Simulation summary

MS-B86bl gives ZnHfN2 in I-42d a computed band gap of 2.40 eV.